W on Ga's site near the interface of amorphous HfO2 on amorphous InGa3Zn2O8, 0.9 Å into the amorphous InGa3Zn2O8 from interface 2, at a site bonded to 4 O; HSE06 hybrid DFT (remark: one site in one model; one charge is only metastable; the glass itself may hold the carrier; includes a wider rearrangement of the stack; includes rebonding); vertical charge transition level above the VBM of amorphous InGa<sub>3</sub>Zn<sub>2</sub>O<sub>8</sub> (charge +1 → +2) 1.36 eV; relaxation energy after the vertical transition from charge +1 to +2 2.29 eV; total mass-weighted displacement, +2/+1 17.5 amu^½ Å